Calculated properties

According to r²SCAN, tetragonal Mg₅Pt₄Ga [P4/mmm] has a density of states at the Fermi level with spin-orbit coupling of 0.35 per eV per atom. According to HSE, monoclinic C₁₃H₂₃ClO [P2₁] has a calculated energy band gap of 6.3 eV.